the SiHCl3 adsorbate on a C54-type TiSi2(111) slab with Si termination and 3.7 preadsorbed N(CH3)2 per nm² (1.36 nm² cell) was studied in RPBE//rev-vdW-DF2 (remark: the same calculation in rev-vdW-DF2 missed its lab check on clean surfaces; a pose with a barely broken bond is lower; an adsorbed state may be short-lived), where its ΔΔE_ads vs. clean surface (positive = weaker binding) equals 0.03 eV.
H interstitial in amorphous In-Ga-Zn-O (In:Ga:Zn = 2:1:1) (171-atom sample no. 8, Fermi level at the conduction band minimum, against ½H2) was studied in r2SCAN (remark: a learned potential made the glass; the activation energy is too high, to judge by measurements), where its E_f + Em (lowest formation energy, long-range migration barrier), q = +1 equals -0.10 eV.
Within PBEsol ΔSCF on HSE06 geometries, a Si atom (bonded to 1 H at 1.49 Å and 3 Si at 2.27 to 2.36 Å; bonded to the added H; 2.0 Å into the Si from the interface) at a Si vacancy with added H (charge +1; 3.1 Å into the Si from the interface) in a stack of Si(001) with an overlayer of SiO2 (model 3) (remark: atoms' shifts narrowly missed their lab check; one small model of the interface; atoms move off their sites; the frozen core made Si's shifts 12% too large in test molecules) is found to have a Si 2p binding energy minus its mean over interior atoms of the silicon without the defect of 0.01 eV, an initial-state Si 2p CLS vs. the mean line of the defect-free Si interior of -0.19 eV and a Si 2p BE shift due to core-hole screening, relative to the mean line inside the Si in the absence of the defect of 0.20 eV.
Within DD-r2SCAN, the Zn_Ga-V_N associate in wurtzite GaN (net spin 1 μB at charge +1 and 0 μB at charge 0) (remark: one charge is never the lowest (negative U); such barriers missed their lab check, and real ones can be far lower) is found to have a classical barrier for electron capture at charge state +1 (configuration-coordinate diagram) of 0.69 eV, a Marcus barrier for conduction-band electron capture by the +1 charge state of 0.72 eV and a Marcus barrier for valence-band hole capture by the 0 charge state of 0.01 eV.
Within rev-vdW-DF2, the band of the scissor of NH2 bonded to Ge (one mode per cell) at the reacting site after the step NH3(g) → NH2* + H* (at neighbouring atoms of two dimers in one row (bare Ge and bare Ge)) on clean Si(001)-2×1 (2.4 nm² cell) (remark: not checked against measurements; the product may have lower forms) is found to have an out-of-plane IR intensity per cell of 5.3 km/mol.
Cu on Zn's site at the perfect screw dislocation in ZnSe (F-43m) (Burgers vector 1/2⟨110⟩, line along ⟨110⟩, lowest core structure found, one defect per 16.0 Å of line) was studied in HSE06 on r2SCAN geometries (remark: the same calculation in r2SCAN missed its lab check in Si), where its binding energy to the dislocation (positive = attractive) at a Fermi level 0.13 eV above the VBM equals 0.93 eV and its binding energy to the dislocation (positive = attractive) at a Fermi level 2.31 eV above the VBM equals 0.27 eV.
The point defect Pt_Zn in ordered Mg0.125Zn0.875Se (F-43m) (an ordered alloy, on the 4b site with 4 Se neighbours at a mean 2.47 Å) was studied in DD-RSH-CAM, where its spectral width of the emission at room temperature (h⁺ capture, initial q = -1) equals 0.27 eV.
rocksalt CaO with 4 Ca replaced by Zn in a supercell of 16 formula units (one quasi-random cell, stress-free, space group Cm, pseudocubic axes a ≤ b ≤ c) was studied in LDA (remark: not checked against measurements; functionals give different space groups; the cell is polar, so this may be a frozen ferroelectric's response; includes local shifts around the defects), where its ionic polarization P_ion (nominal charges) equals 7.1 μC/cm2.
Within PBEsol, TiO2 in the rutile structure with Er on 1 of the Ti sites and H on 1 of the interstitial sites in 16 formula units (lowest arrangement found, stress-free, space group P1, the ideal rutile cell's axes a ≤ b) (remark: not checked against measurements; the rutile cell can't hold a distortion that may lower it) is found to have a unit cell parameter a of 4.590 Å, a unit-cell edge length b of 4.666 Å, a cell parameter along the c axis of 2.978 Å, a formula unit volume Vfu of 31.89 Å^3 and a max. cell-angle deviation from 90° of 0.9 °.
The F_O-Ga_Al associate in sapphire (Al2O3) (charge 0, spin 1/2, about C1 symmetry, nucleus: Al with 6 O at 1.82 to 1.99 Å, 3.62 Å from the atom with the most spin) was studied in DD-PBE0 on HSE06 geometries (remark: this charge is never the stable one; the isotropic part lacks core polarization), where its ²⁷Al isotropic hyperfine coupling constant equals 11.3 MHz and its ²⁷Al anisotropic hyperfine constant b (A∥ = a + 2b) equals 0.77 MHz.
The etch step (*N)2(*NH)SiF + HF(g) → (*N)2SiF2···*NH2 (HF adding across the Si-N back bond (to *NH), with a neighbouring group of the surface as the proton's relay) on NH2/NH-terminated β-Si3N4(0001) (6.0 and 6.0 nm⁻², respectively) (1.50 nm² cell) was studied in r2SCAN+rVV10 (remark: not checked against measurements), where its adsorption energy of the reactant in the initial state, negative when bound equals -0.82 eV.
The Be_Si-Ti_Si associate in 4H-SiC (on the hexagonal site of Si and the quasi-cubic site of Si, net spin 2 μB at charge 0 and 1 μB at charge -1) was studied in HISS (remark: the spin is unsure), where its mass-weighted atomic displacement between the relaxed 0 and -1 charge states equals 1.11 amu^½ Å and its largest atom displacement on changing charge state, 0/-1 equals 0.24 Å.
Within RPBE//r2SCAN+rVV10, the etch step *In + *OH + HF(g) → *In-F + H2O(g) (HF turning OH into H2O) on hydroxylated bixbyite In2O3 (111) surface at a bridging-OH density of 3.4 nm⁻² (1.78 nm² cell) (remark: not checked against measurements) is found to have an energy of adsorption before reaction (negative = favourable) of -0.63 eV, an E_rxn (non-interacting products minus non-interacting reactants) of -0.48 eV, a ΔEr for the most favorable site identified (isolated reactants → isolated products) of -0.48 eV and a relative energy of the adsorbed product state (separated reactants = 0) of -0.76 eV.
The C_O-Ca_Hf associate in monoclinic HfO2 (in its lowest form at each charge) was studied in DD-r2SCAN (remark: the pair may not be bound; the supercell may bias an open shell's anisotropy; not checked against measurements), where its lowest diagonal component of the elastic dipole tensor in its principal axes, for charge state -3 and a Fermi level at the valence band edge (positive if it swells the crystal) equals 16.1 eV, its elastic dipole P_mid (intermediate eigenvalue, positive for outward expansion of the crystal), charge -3, EF = VBM equals 21.6 eV and its largest elastic dipole eigenvalue at charge -3, Fermi energy at the valence-band maximum (positive if the lattice expands) equals 31.0 eV.
Within rev-vdW-DF2//r2SCAN+rVV10, the reaction O-AlMe2* + glycol → O-AlMe(OCH2CH2OH)* + CH4 (co-reactant's ligand exchange; following O-H* + AlMe3 → O-AlMe2* + CH4; the grafted Al is bonded to one O and one OH of the surface) on SiO2(101) (α-cristobalite, 4.9 single silanols/nm²) (1.63 nm² cell) (remark: not checked against measurements; includes a rearrangement of the surface) is found to have a pre-reaction adsorption energy (negative = energetically favorable) of -1.24 eV.
The point defect Nb_Al in ordered Ga0.125Al0.875N (Cm) (an ordered alloy, on the 4b site with 4 N neighbours at a mean 1.89 Å) was studied in DD-RSH-CAM, where its most positive stable charge state equals 2 e and its minimum stable charge state equals -1 e.
One impact of a neutral 25 eV Ar atom on Cl-covered W(110) (7.1 Cl nm⁻², added to the bare surface) (incident along the normal, on a line that passes 1.48 Å from Cl 1.9 Å above the top and 0.57 Å from W at the top, slab at 0 K) was studied in r2SCAN molecular dynamics (remark: one trajectory, not a mean), where its kinetic energy of all atoms neither sputtered nor reflected at the end of the run (253 fs) equals 6.63 eV, its ΔPE at the last time step (253 fs) equals 9.38 eV and its heat carried away to the surrounding material via damping during the entire 253 fs simulation equals 2.81 eV.
octafluorocyclobutane adsorbed on bare Pd(111) (coverage 0.95 per nm², intact) was studied in rev-vdW-DF2 (remark: the same calculation in r2SCAN+rVV10 missed its lab check), where its adsorption energy (negative if bound) equals -0.29 eV.
the gas-phase protolysis NbI5 + HN(CH3)2 → Nb(N(CH3)2)I4 + HI was studied in ωB97X-D3(BJ), where its entropy change of the reaction at 298 K and 1 bar equals -7.8 J/(mol K) and its zero-point vibrational energy contribution to the heat of reaction equals -14.6 kJ/mol.
Within optB88-vdW//rev-vdW-DF2, O2 adsorbed on Ru(10-15) precovered with 2.2 tmm per nm² (1.35 nm² cell, tmm: trimethylenemethane) (remark: the same calculation in rev-vdW-DF2 missed its lab check on clean surfaces; the layer rearranges into a lower form than its reference; an adsorbed state may be short-lived; it may split as it lands; the search may have missed a lower arrangement of the layer) is found to have an adsorption energy E_ads (negative = bound) of -3.07 eV.
The Nb_Ta-V_Ta associate in α-Ta (in the lowest form on its migration path) was studied in PBEsol (remark: a rival form or path lies close; this method missed its lab check), where its relaxation volume ΔV_rel equals -7.9 Å^3.
Within r2SCAN on HSE06 geometries, the La_Zr-Nb_Zr associate in m-ZrO2 (charge +1, spin 1/2, about C1 symmetry, nucleus: O with 2 Zr at 2.06 to 2.11 Å, 1 O at 2.10 Å and 1 La at 2.36 Å, 2.1 Å from the atom with the most spin) (remark: a lower, rearranged state exists; in a test radical the isotropic part was over 25% off the all-electron value) is found to have an isotropic hyperfine parameter a for ¹⁷O of -79.0 MHz and a ¹⁷O anisotropic HFCC A_aniso (A∥ = A_iso + 2A_aniso) of -74.0 MHz.
gaseous CoCp(C2Me2)(CO)⁻ (doublet, rearranged, anion of: (2-butyne)(carbonyl)(cyclopentadienyl)cobalt) was studied in ωB97X-D3(BJ), where its zero point energy (ZPE) equals 4.863 eV.
Within ωB97M-V/SMD//B3LYP-D4, the first intermediate on the H3O⁺-assisted HF route for aqueous cleavage of the Zr–O bond of Zr(OH)2F–OZr(OH)3 (cluster model of ZrO2) (3 further explicit waters, etchant at 1 mol/L, its parts already together, a path on which the metal first binds the new group; at this point: with the bond whole and a new group other than water on the metal) is found to have a Wiberg bond order between the central Zr and the leaving O of 0.93.